Simulation summary

Sb2TeSe2 [Pnma]
functional: HSE
calculated band gap: 1.00 eV

AlLiO₄Ti [Pnma]
functional: r2SCANh
calculated band gap: 4.23 eV

CoO₆Rh₃ [R3]
functional: HSE
calculated band gap: 2.47 eV

Cr4Ti5GeO18 [P1]
functional: r2SCANh
calculated band gap: 2.75 eV

zirconium dichloride [P6₃/mmc]
functional: HSE
calculated band gap: 1.37 eV

Cu2CdP8 [C2/c]
functional: HSE
calculated band gap: 0.00 eV

BrK₃Mo₂O₇ [P6₃/mmc]
functional: r2SCAN+rVV10
calculated band gap: 3.91 eV

AlSb3 [P3m1]
functional: r2SCAN+rVV10
calculated band gap: 0.19 eV

AgIn₂RbTe₄ [C2/c]
functional: HSE
calculated band gap: 1.57 eV

CuBe2GaTe4 [I-4]
functional: r2SCAN+rVV10
calculated band gap: 1.06 eV

C₂H₂B₃N₃ [R3m]
functional: HSE
calculated band gap: 4.31 eV

aluminum orthoborate [Cc]
functional: HSE
calculated band gap: 7.50 eV